Simulation summary

When the transition state of the gas-phase reaction Ru(C2H5)Cp(CO)2 + Si(NH2)(OSiH3)3 → Ru(NH2)Cp(CO)2 + Si(OSiH3)3(CH2CH3) (singlet path; second reactant: a molecular model of an amino group on oxide; surface modeled: silicon oxynitride) is calculated with ωB97X-D3(BJ), the imag. freq. (abs. value) is 170 cm⁻¹ and the total Hirshfeld charge of the reactant 1 fragment is 0.52 e.
When the transition state of the gas-phase abstraction MoO2(acac)2 + OH → MoO2(CH3C(O)CHC(CH2)O)(acac) + H2O (doublet path; acac: acetylacetonate) is calculated with ωB97X-D3(BJ), the imag. freq. (abs. value) is 1262 cm⁻¹, the total Hirshfeld charge of the reactant 1 fragment is 0.11 e and the spin density summed over the first reactant's atoms is 0.36.
We ran ωB97X-D3(BJ) on the transition state of the gas-phase protolysis AlH(CH3CH(CH3)O)(CH3) + H2 → AlH2(CH3CH(CH3)O) + CH4 (on the singlet potential energy surface) and found that its imag. freq. (abs. value) is 1453 cm⁻¹, its d(Al–H) of the additional bond between the reactants is 1.66 Å, its Mayer bond order of the additional Al–H bond between the two reactants is 0.31 and its total Hirshfeld charge of the reactant 1 fragment is 0.02 e.
We ran ωB97X-D3(BJ) on the transition state of the gas-phase silylation Ir(Me-amd)(CO)2 + Si2H6 → Ir(SiH3)(CO)2 + SiH3N(C(CH3)(NCH3))(CH3) (singlet path, step 2 of 2; Me-amd: N,N'-dimethylacetamidinate) and found that its imag. freq. (abs. value) is 145 cm⁻¹, its d(Ir–Si) of the additional bond between the reactants is 2.34 Å, its Mayer bond order of the additional Ir–Si bond between the two reactants is 0.92, its d(C–Si) of the additional bond between the reactants is 2.89 Å, its Mayer bond order of the additional C–Si bond between the two reactants is 0.13 and its total Hirshfeld charge of the reactant 1 fragment is 0.14 e.
We ran ωB97X-D3(BJ) on the TS of the ligand exchange RuOF4(g) + SiH2Cl2(g) → RuOClF3(g) + SiH2ClF(g) (singlet pathway, elementary step 2 of 2) and found that its imag. freq. (abs. value) is 35 cm⁻¹ and its total Hirshfeld charge of the reactant 1 fragment is -0.04 e.
We ran ωB97X-D3(BJ) on the saddle point for the gas-phase WO2Cl2 + H2S → WO(OH)(SH)Cl2 addition (on the singlet potential energy surface) and found that its imag. freq. (abs. value) is 1554 cm⁻¹ and its total Hirshfeld charge of the reactant 1 fragment is -0.10 e.
We ran ωB97X-V on the transition state of the gas-phase protolysis Ni(acac)2 + HCOOH → Ni(HCOO)(acac) + Hacac (triplet path; Hacac: acetylacetone (enol), acac: acetylacetonate) and found that its imag. freq. (abs. value) is 108 cm⁻¹, its total Hirshfeld charge of the reactant 1 fragment is 0.17 e and its spin density summed over the first reactant's atoms is 1.93.
When the transition state of the gas-phase oxidative addition Ir(CH2CHCH2)(CO)3 + CH4 → IrH(CH2CHCH2)(CH3)(CO)3 (singlet path) is calculated with ωB97X-D3(BJ), the imag. freq. (abs. value) is 974 cm⁻¹ and the total Hirshfeld charge of the reactant 1 fragment is -0.02 e.
When the transition state of the gas-phase ligand exchange SiHCl3 + SiF4 → SiHCl2F + SiClF3 (singlet path) is calculated with ωB97X-D3(BJ), the imag. freq. (abs. value) is 152 cm⁻¹ and the total Hirshfeld charge of the reactant 1 fragment is 0.14 e.
When the transition state of the gas-phase ligand exchange Rh(acac)(cod) + Al(CH3)2Cl → Rh(cod)Cl + Al(acac)(CH3)2 (singlet path, step 2 of 2; acac: acetylacetonate, cod: 1,5-cyclooctadiene) is calculated with ωB97X-D3(BJ), the imag. freq. (abs. value) is 104 cm⁻¹ and the total Hirshfeld charge of the reactant 1 fragment is 0.25 e.
We ran ωB97X-D3(BJ) on the transition state of the gas-phase protolysis Pt(MeCp)(CH3)3 + PH3 → Pt(CH3)3(PH2) + MeCpH (singlet path; MeCpH: 1-methylcyclopentadiene) and found that its imag. freq. (abs. value) is 1109 cm⁻¹, its d(C–P) of the additional bond between the reactants is 4.44 Å, its Mayer bond order of the additional C–P bond between the two reactants is 0.16 and its total Hirshfeld charge of the reactant 1 fragment is 0.02 e.
We ran ωB97X-D3(BJ) on the TS of the ligand exchange RuCl4(g) + GeH4(g) → RuHCl3(g) + GeH3Cl(g) (on the singlet potential energy surface) (remark: spin-contaminated) and found that its imag. freq. (abs. value) is 113 cm⁻¹, its d(Ru–Ge) of the additional bond between the reactants is 2.77 Å, its Mayer bond order of the additional Ru–Ge bond between the two reactants is 0.35, its total Hirshfeld charge of the reactant 1 fragment is -0.20 e and its magnitude of the net spin population on the first reactant's atoms is 0.04.
When the transition state of the gas-phase ligand exchange Ni(acac)2 + SiCl4 → Ni(acac)Cl + SiCl3OC(CH3)(CHC(CH3)(O)) (triplet path, step 1 of 2; acac: acetylacetonate) is calculated with ωB97X-D3(BJ), the imag. freq. (abs. value) is 94 cm⁻¹, the total Hirshfeld charge of the reactant 1 fragment is 0.02 e and the spin density summed over the first reactant's atoms is 1.96.
We ran ωB97X-D3(BJ) on the transition state for the gas-phase protolysis reaction MoO2(NH2)Cl + NH3 → MoO2(NH2)2 + HCl (on the singlet potential energy surface) and found that its imag. freq. (abs. value) is 614 cm⁻¹ and its total Hirshfeld charge of the reactant 1 fragment is -0.10 e.
When the transition state for the gas-phase protolysis reaction WF3I3 + HI → WF2I4 + HF (on the singlet potential energy surface) is calculated with ωB97X-D3(BJ), the imag. freq. (abs. value) is 699 cm⁻¹ and the total Hirshfeld charge of the reactant 1 fragment is 0.03 e.
When the transition state of the gas-phase ligand exchange BBr3 + SiCl(CH3)3 → BBr2Cl + SiBr(CH3)3 (singlet path) is calculated with ωB97X-D3(BJ), the imag. freq. (abs. value) is 166 cm⁻¹ and the total Hirshfeld charge of the reactant 1 fragment is -0.25 e.